Computed values

1. SrGeO3 (P63/mmc): DD-r²SCANH with spin-orbit coupling DD-r2SCANH minimum direct gap minus fundamental gap 0.00 eV
2. LaYTe (I4/mmm): DFT-PBEsol ω_log 10.8 meV, clean-limit London penetration depth 80 nm, coherence length ξ of the defect-free superconductor 784 nm, twice the first moment of the Eliashberg function α²F(ω) 73 meV²
3. Pb2(I2)(CO3)2 (P21/c): r²SCAN+rVV10 magnetization M 0.0 μB/atom
4. Tl2O (R-3m): HSE06+D3 calculated minimum direct energy gap 1.05 eV, crystal density 10.86 g/cm^3, energy above the lowest-energy combination of other phases -47 meV atom⁻¹; vs expt.: density 10.36 g/cm³ (rhombohedral)
5. SrTi(BO3)2 (R-3): DFT-HSE06 electronic dielectric constant 3.45, minimum optical phonon frequency at q = 0 124 cm-1, highest phonon frequency at Γ with the non-analytical term correction 1425 cm-1
6. LiCdSb (F-43m): DFT-r2SCAN electronic dielectric constant 12.31
7. Ca2SbI (R-3m): DD-RSH-CAM with spin-orbit coupling calculated electronic band gap 1.9 eV
8. LuCuS2 (P3m1): DFT-r2SCAN effective mass of electrons 0.75 m0
9. BaCdSbH (Pmn21): r²SCAN with independent particles and r²SCAN's gap, where absorption reaches 1 per μm (remark: by direct transitions alone, 0.32 eV above the indirect gap) photon energy at which the absorption coefficient reaches 1 μm⁻¹ 1.45 eV
10. Ba3WO3N2 (Cc): r²SCAN+rVV10 magnetization M 0.0 μB/atom
11. SrZn2O3 (Cmc21): DFT-r2SCAN calculated minimum direct energy gap 2.12 eV
12. NaReO4 (I41/amd): DFT-r2SCAN crystal density 4.92 g/cm^3, crystal binding energy relative to isolated atoms 5.29 eV/atom; vs expt.: NaReO4 (I41/a): density 5.24 g/cm³